{"formula": "BaAuSiGe2", "sg": "I4mm", "xc": "WC", "D(E) averaged from about 0.2 eV below to about 0.2 eV above EF [states/eV per atom]": 0.254}
{"formula": "RhRuLaAs2", "sg": "I-4m2", "case": "on the lattice of CaRuRhAs2", "xc": "DFT-r2SCAN", "D(E) averaged from about 0.2 eV below to about 0.2 eV above EF [states/eV per atom]": 0.492, "direction-averaged Drude plasma frequency [eV]": 3.659, "free-carrier plasma energy in the ab plane [eV]": 3.507, "Drude plasma energy ħω_p along the c axis [eV]": 3.946, "direction-averaged ρλ [10⁻¹⁶ Ω m²]": 18.85, "ab-plane ρ × λ [10⁻¹⁶ Ω m²]": 19.62}
{"formula": "Si2CGe", "sg": "Pmn21", "case": "+2.4% uniaxial strain along [010], other dimensions held", "xc": "GFN1-xTB (tight binding)", "D(E) averaged from about 0.2 eV below to about 0.2 eV above EF [states/eV per atom]": 0.091, "energy difference ΔE with respect to the unstrained lattice [meV/atom]": 6.898, "uniaxial stress (tension positive) [GPa]": 5.431}
{"formula": "Ti4PAsBiSb", "sg": "P2/m", "case": "+1.5% biaxial strain in the (001) plane", "xc": "DFT (LDA)", "D(E) averaged from about 0.2 eV below to about 0.2 eV above EF [states/eV per atom]": 0.666}
{"formula": "PbTiZrN2", "sg": "Cmcm", "xc": "DFT-PBEsol", "D(E) averaged from about 0.2 eV below to about 0.2 eV above EF [states/eV per atom]": 0.309}
{"formula": "CdPt5P", "sg": "P4/mmm", "xc": "HSEsol", "D(E) averaged from about 0.2 eV below to about 0.2 eV above EF [states/eV per atom]": 0.303}
{"formula": "TaFeF6", "sg": "Fm-3m", "case": "+1% uniaxial strain along [001]", "xc": "r2SCAN+rVV10", "D(E) averaged from about 0.2 eV below to about 0.2 eV above EF [states/eV per atom]": 0.617, "degree of spin polarisation around EF [%]": -100, "largest local spin magnetic moment μ_spin [μB]": 3.428, "energy difference ΔE with respect to the unstrained lattice [meV/atom]": -3.390, "uniaxial stress (tension positive) [GPa]": 0.675}
{"formula": "GaRuY", "sg": "P-62m", "xc": "DFT-HSE06", "D(E) averaged from about 0.2 eV below to about 0.2 eV above EF [states/eV per atom]": 0.491}